YCuO$_3$ in R$\bar{3}$c, No. 167 by HSEsol -> cell volume per atom 10.3 Å^3/atom
RuPSe in P21/c, +1.5% biaxial strain in the (001) plane by GLLB-SC -> calculated minimum vertical band gap 1.025 eV
NbMoGe2 in Imm2 by PBEsol -> wavenumber of the lowest-lying optical phonon at the Brillouin zone centre (negative if imaginary) 128.9 cm⁻¹, electron-phonon interaction constant lambda 0.446, mean free path of electrons at 300 K 4.214 nm
KLiO in P4/nmm, No. 129 by PET-OMat-S (machine-learned potential) -> wavenumber of the lowest-lying optical phonon at the Brillouin zone centre (negative if imaginary) 119.8 cm⁻¹
GaSCl in P2$_1$/m, No. 11 by r²SCAN+D3(BJ) (remark: without LO-TO splitting) -> highest phonon wavenumber at q = 0 (without LO–TO splitting) 442 cm⁻¹
Li$_3$RhO$_4$ in Cmmm, No. 65 by HSE06 -> cell parameter a 5.918 Å, unit-cell parameter b 7.933 Å, cell parameter along the c axis 2.980 Å, density 4.457 g cm⁻³, mean distance to the closest neighbouring atom 1.952 Å, shortest Li–X distance (X in the first shell) 1.988 Å
Al$_7$P$_2$As$_3$Sb$_2$ in R3m, No. 160, -3% biaxial strain in the (10-10) plane by PBE0-1/3 -> calculated bandgap energy 1.65 eV
Al$_4$AsTe$_3$ in I4/mmm, No. 139 by PBEsol -> formation enthalpy -0.21 eV atom⁻¹